Crystal; Symmetry; Case; Functional; Remark; Result
SnSi4C5; R3m; neutral Si-on-Sn antisite, 40-atom cell, from the pure elements; PBE+D3(BJ); doubtful: it includes the strain energy of another functional's geometry; formation energy E_f -3.8 eV
ThTe₂I₂; C2/m; neutral vacant Te site (site 2 of 2), 30-atom supercell, referenced to the pure elements; rVV10; -; formation energy E_f 0.6 eV
antifluorite Mg₂Pb; -; (111) facet, 15.9 Å thick; DFT (PBE); -; surface energy σ 0.4 J/m^2
WS₂; -; S-site Br in a sheet, 1 out of 24; optB86b-vdW; doubtful; WF 4.2 eV
ScMnNi2P2; Pmc21; (010) surface, 6.9 Å film; PET-OMat-S (machine-learned potential); -; surface energy σ 1.6 J/m^2
Mg₂Cd; Cmcm; Mg-site Zn (next to 6 Cd and 6 Mg), 1 out of 24; PBE+D3(BJ); doubtful: it includes the strain energy of another functional's geometry; substitution energy E_sub 0.3 eV
Cu; -; (001) slab, t ≈ 7 Å, outermost Cu atoms replaced with Sn; DFT (PBEsol); -; WF 3.8 eV
ZrTaSnSe₆; -; two-dimensional (2D) nanosheet; DFT-LDA; -; D(E) averaged from about 0.4 eV below to about 0.4 eV above E_F 0.307 states/eV per atom